Calculated properties

According to DFT-PBEsol, the tetragonal (P42/nmc) phase of HfO₂ doped with La on 12.5% of cation sites, with 3.12% of the O sites vacant for charge compensation (in-plane cell vectors of the polar phase's (111) plane scaled by +2% biaxial strain, own orientation of lowest energy, one special quasi-random Hf₂₈La₄O₆₂ cell) (remark: not checked against measurements; the tetragonal cell is distorted, and is tetragonal only on average) has a mean optical permittivity of 5.04.
At the r2SCAN+rVV10 level, t-phase HfO₂ (space group P42/nmc) (in-plane cell vectors of the polar phase's (111) plane scaled by 0% biaxial strain, own orientation of lowest energy) (remark: not checked against measurements) shows a mean optical permittivity of 4.76.
At the DFT-PBEsol level, (Ca, Ta) co-doped monoclinic ZrO₂ (P21/c) with 3.12% Ca and 6.25% Ta on the cation sites (0 GPa, Zr₂₉Ta₂CaO₆₄ quasirandom supercell, single configuration) (remark: not checked against measurements) shows a mean optical permittivity of 5.32.
At the DFT-r2SCAN level, ZrO₂ in the monoclinic P21/c phase with cation-site fractions of 6.25% La and 3.12% Ti and a compensating O-site vacancy fraction of 1.56% (0 GPa, Zr₂₉La₂TiO₆₃ quasirandom supercell, single configuration) (remark: not checked against measurements) shows a mean optical permittivity of 4.83.
At the DFT-HSE06 level, monoclinic HfO₂, space group P21/c, doped with antimony (18.8% of cation sites) and containing 4.69% compensating oxygen vacancies (0 GPa, Hf₂₆Sb₆O₆₁ quasirandom supercell, single configuration) (remark: not checked against measurements) shows a mean optical permittivity of 4.50.
At the DFT (LDA) level, polar orthorhombic (Pca21) HfO2 with Si on 12.5% of the cation sites, with the dopants filling adjacent cation planes in turn, normal to the polar phase's a axis (stress-free, Hf28Si4O64 cell) (remark: not checked against measurements) shows a mean optical permittivity of 5.02.
At the DFT-PBEsol level, polar orthorhombic (Pca21) HfO2 with In on 3.12% of the cation sites and Ta on 3.12% of the cation sites (stress-free, one quasi-random Hf30InTaO64 cell) (remark: not checked against measurements) shows a mean optical permittivity of 5.17.
According to DFT-r2SCAN, the tetragonal (P42/nmc) phase of ZrO₂ doped with Mg on 6.25% of cation sites, with 3.12% of the O sites vacant for charge compensation (in-plane cell vectors of the polar phase's (111) plane scaled by -2% biaxial strain, own orientation of lowest energy, one special quasi-random Zr₃₀Mg₂O₆₂ cell) (remark: not checked against measurements) has a mean optical permittivity of 4.90.
At the DFT-r2SCAN level, tetragonal (P42/nmc) ZrO₂ doped with 12.5 cation% Si clustered on neighboring cation sites (no applied stress or strain, modeled with a Zr₂₈Si₄O₆₄ cell) (remark: not checked against measurements; the tetragonal cell is distorted, and is tetragonal only on average) shows a mean optical permittivity of 4.86.
According to DFT-PBEsol, the tetragonal (P42/nmc) phase of HfO₂ doped with Al on 6.25% of cation sites, with 1.56% of the O sites vacant for charge compensation (in-plane cell vectors of the polar phase's (111) plane scaled by -2% biaxial strain, own orientation of lowest energy, one special quasi-random Hf₃₀Al₂O₆₃ cell) (remark: not checked against measurements; the tetragonal cell is distorted, and is tetragonal only on average) has a mean optical permittivity of 5.00.
At the DFT (LDA) level, monoclinic HfO₂, space group P21/c, doped with indium (12.5% of cation sites) and containing 3.12% compensating oxygen vacancies (0 GPa, Hf₂₈In₄O₆₂ quasirandom supercell, single configuration) (remark: not checked against measurements) shows a mean optical permittivity of 4.88.
According to DFT-HSE06, ZrO₂ with the monoclinic P21/c structure and 12.5% cationic substitution by Te (0 GPa, Zr₂₈Te₄O₆₄ quasirandom supercell, single configuration) (remark: not checked against measurements) has a mean optical permittivity of 4.70.
At the DFT-r2SCAN level, Y+V co-substituted ZrO₂ with the tetragonal P42/nmc structure (cation-site fractions: 3.12% Y, 3.12% V) (0 GPa, Zr₃₀YVO₆₄ quasirandom supercell, single configuration) (remark: not checked against measurements) shows a mean optical permittivity of 5.09.
According to DFT-r2SCAN, monoclinic ZrO₂, space group P21/c, doped with thulium (12.5% of cation sites) and containing 3.12% compensating oxygen vacancies (0 GPa, Zr₂₈Tm₄O₆₂ quasirandom supercell, single configuration) (remark: not checked against measurements) has a mean optical permittivity of 4.65.
At the DFT (LDA) level, tetragonal (P42/nmc) Hf0.5Zr0.5O2 with Y on 6.25% of the cation sites and Ta on 6.25% of the cation sites (clamped to the polar phase's (001) plane at -2% biaxial strain, in its own lowest orientation, one quasi-random Hf14Zr14Y2Ta2O64 cell) (remark: not checked against measurements) shows a mean optical permittivity of 5.40.
According to r2SCAN+rVV10, tetragonal (P42/nmc) Hf0.5Zr0.5O2 with Al on 6.25% of the cation sites and W on 3.12% of the cation sites (stress-free, one quasi-random Zr15Hf14Al2WO64 cell) (remark: not checked against measurements; the tetragonal cell is distorted, and is tetragonal only on average; the cell is held, and may deform if free) has a mean optical permittivity of 4.84.